## Sc₃Au₂CuZn₃ [P31m], point defect Va_Au⁰, 27-atom host supercell, chemical potentials taken from the elemental phases
r2SCAN+SOC results
remark: doubtful: it includes the strain energy of another functional's geometry
formation energy: 2.23 eV

## Ti₂FeIr₂CuAl₂ [P-4m2], point defect Va_Ti⁰, 32-atom host supercell, chemical potentials taken from the elemental phases
LDA results
remark: doubtful: it includes the strain energy of another functional's geometry
formation energy: 3.56 eV

## MgZrPtPd [F-43m], neutral Pt-on-Zr antisite, 32-atom cell, from the pure elements
r2SCAN results
formation energy: 1.38 eV

## LaHCl₂ [P6₃/mmc], point defect Liᵢ⁰, 32-atom host supercell, chemical potentials taken from the elemental phases
HSE06+D3(BJ) results
remark: doubtful: it includes the strain energy of another functional's geometry
formation energy: 0.77 eV